Q: What does LDA give for Ga substituting for Ge in GeSi2O6 (space group C2) (1 in 4)?
A: The lattice constant a is 8.612 Å, the lattice constant b is 4.844 Å, the c-axis lattice parameter is 5.447 Å, the doped-site bond distance d_avg, averaged over the 4 nearest neighbours is 1.806 Å and the per-atom volume change ΔV/V0 is 0.973 %.

Q: What does LDA give for rhombohedral Pt₂Bi₃Sb (0001) (space group R3̄) (7.9-Å-thick slab)?
A: The mean density of states in a window of roughly ±0.2 eV centred on EF is 0.500 states/eV per atom.

Q: What does PBEsol give for monoclinic RbInBr₄ (space group P2₁/c)?
A: The heat of formation is -1.3 eV atom⁻¹.

Q: What does LDA give for the point defect Sc_{Ti} in rock-salt TiC (space group Fm3̄m) (on 1 of 16 sublattice sites)?
A: The mean density of states in a window of roughly ±0.4 eV centred on EF is 0.170 states/eV per atom.

Q: What does LDA give for trigonal IrPd₃ (101̄0) (space group P3̄m1) (4.7-Å-thick slab)?
A: The mean density of states in a window of roughly ±0.2 eV centred on EF is 1.407 states/eV per atom.

Task: estimate the rSCAN result for tetragonal AgTcO₄ (0 0 1) (space group I4₁/a) (11.1-Å-thick slab).
Answer: E_vac − E_VBM 7.0 eV

Q: What does PBE give for cubic NiO (0 0 1) (space group Fm3̄m) (6.1-Å-thick slab) (remark: not the ground state; doubtful: it includes the strain energy of another functional's geometry)?
A: The γ_surf is 0.4 J/m².

Task: estimate the PBEsol result for Ga substituting for Zn in Cd3ZnS2Se2 (space group P3m1) (1 in 4) (remark: doubtful: the moment doesn't fit the electron count, so bands are partly filled on this k-mesh).
Answer: total magnetization of the cell 0.670 μ_B and max. atomic spin moment ms 0.165 μ_B